Calculated properties

rev-vdW-DF2 run on monoclinic ordered TaSe0.75S1.25 (No. 8) (remark: doubtful: it includes the strain energy of another functional's geometry) finished: TaS2–TaSe2 mixing energy (R-3m endmembers as reference) = 0.310 meV atom⁻¹
HISS run on monoclinic Ti5Hf2C2N5 (No. 12), neutral hafnium vacancy (VHf), 42-atom cell finished: DOS within ~0.4 eV of E_F = 0.213 states/eV per atom
HSE06 run on Cu2AgNi3O6 (C2/m) finished: calculated E_gap = 0.00 eV
r2SCAN+SOC run on tetragonal Pt3In (No. 139), (100) slab, 4.1 Å film finished: calculated E_gap = 0.00 eV [expt.: bulk Pt3In (Cu3Au type, Pm-3m): band gap 0 eV (a metal, no gap)]
r2SCAN run on spinel FeV2O4, magnesium on the iron site (Mg_{Fe}), 1 in 4 finished: DOS within ~0.4 eV of E_F = 0.528 states/eV per atom, spin polarisation in the vicinity of the Fermi level = 99.98 %, net magnetic moment of the simulation cell (spin only) = 4 μB, maximum atom-resolved spin moment = 3.603 μB
LDA run on NbV2C2 (R-3m), (11-20) surface, 9.0 Å film finished: DOS within ~0.2 eV of E_F = 0.712 states/eV per atom
mBEEF run on 21R-SiC, antimony on the silicon site (SbSi) (site 2 of 7), 14.3% Sb finished: calculated maximum gap around the Fermi energy = 1.055 eV, calculated energy of the lowest unoccupied state relative to the highest occupied state = 0.000 eV [expt.: undoped SiC (21R, R3m): band gap 2.86 eV (exciton energy gap, at 4.2 or 6 K)]
HSE06 run on tetragonal ordered YSc0.5Al0.5N2 (No. 82), lead on the aluminum site (PbAl), 1 in 4 finished: calculated maximum gap around the Fermi energy = 1.387 eV, calculated energy of the lowest unoccupied state relative to the highest occupied state = 0.000 eV
HSE06 run on UB2O6, Zn substituting for B in a sheet, 1 in 6 (remark: doubtful) finished: electron affinity χ = 7.79 eV
HSE06 run on trigonal Ga3N2P (No. 156) finished: DOS within ~0.4 eV of E_F = 0.040 states/eV per atom
r2SCAN+rVV10 run on YbPt3 (Pm-3m) (remark: doubtful: it includes the strain energy of another functional's geometry) finished: formation energy per atom = -0.94 eV atom⁻¹
OFR2 run on rhombohedral Hf2PSe2 (No. 166), sheet, 1 layer (remark: doubtful) finished: WF = 5.05 eV
PBEsol run on orthorhombic BaZnOS (No. 29), (110) slab, 10.2 Å film finished: electron affinity χ = 2.21 eV
r2SCAN+rVV10+SOC run on orthorhombic Ti2NbAl9 (No. 71) finished: DOS within ~0.4 eV of E_F = 0.345 states/eV per atom
HISS run on monoclinic Ca2Ti3O8 (No. 12), (110) slab, 5.2 Å film finished: electron affinity χ = 2.93 eV
LDA run on monoclinic IrSnS4 (No. 10) finished: DOS within ~0.2 eV of E_F = 0.472 states/eV per atom
HISS run on LaCN2F (Cmcm), Lu substituting for La, 1 in 6 finished: calculated maximum gap around the Fermi energy = 4.553 eV, calculated energy of the lowest unoccupied state relative to the highest occupied state = 4.553 eV
RPA@r2SCAN run on tetragonal CaFeO2 (No. 123) finished: CaO–FeO mixing energy (Fm-3m endmembers as reference) = 116.4 meV atom⁻¹
r2SCAN run on body-centered cubic Mo, substitutional cerium dopant (CeMo), 1 in 32 (remark: doubtful) finished: substitutional energy = 1.60 eV
HSE12s run on monoclinic Ni7Al3 (No. 12), neutral aluminum vacancy (VAl) (next to 2 Al and 10 Ni), 30-atom cell finished: DOS within ~0.4 eV of E_F = 0.488 states/eV per atom
mBEEF run on hexagonal La5Sn3Br (No. 193), neutral tin-on-bromine antisite (SnBr), 36-atom cell finished: DOS within ~0.4 eV of E_F = 0.810 states/eV per atom
HSE06 run on tetragonal Zr4NbPd3 (No. 123), (110) slab, 9.6 Å film finished: calculated E_gap = 0.00 eV
r2SCAN+SOC run on cubic V6AlSn (No. 200), neutral aluminum vacancy (Vac_{Al}), 32-atom cell finished: DOS within ~0.4 eV of E_F = 1.202 states/eV per atom
r2SCAN run on Sc2InSe (R-3m), (11-20) surface, 5.4 Å film finished: E_surf = 1.06 J/m^2
PET-MAD-S 1.6 (machine-learned potential) run on tetragonal LuNbSi (No. 129) finished: atomic volume = 19.5 Å³ per atom
PBEsol run on InGa5AlAs7 (R3m), neutral As vacancy (site 5 of 7), 42-atom cell (remark: doubtful) finished: net magnetic moment of the simulation cell (spin only) = 0.095 μB, maximum atom-resolved spin moment = 0.012 μB
HSE06 run on tetragonal Ti2FePt (No. 123) finished: calculated E_gap = 0.00 eV
PBEsol run on rhombohedral SrPd2In (No. 166), (10-10) slab, 8.0 Å film finished: WF = 3.35 eV
optB88-vdW run on triclinic ScNi2Zn10 (No. 2), neutral scandium-on-nickel antisite (ScNi) (site 2 of 2), 26-atom cell, from the pure elements (remark: doubtful: it includes the strain energy of another functional's geometry) finished: energy of formation = 1.02 eV
r2SCAN run on tetragonal La5CSe4 (No. 79), tellurium on the selenium site (TeSe), 1 in 12 finished: lattice parameter a = 9.524 Å, c-axis lattice parameter = 6.085 Å, doped-site bond distance d_avg, averaged over the 6 nearest neighbours = 3.182 Å, relative change in mean atomic volume = 1.424 %
TM run on Hf2GaAl3 (R-3m), neutral Al-on-Ga antisite, 24-atom cell, from the pure elements (remark: doubtful: it includes the strain energy of another functional's geometry) finished: energy of formation = 0.17 eV
HSE06 run on Cu4In2Al2S6TeSe (P1) finished: mean Te–neighbor distance (4 nearest neighbors) = 2.608 Å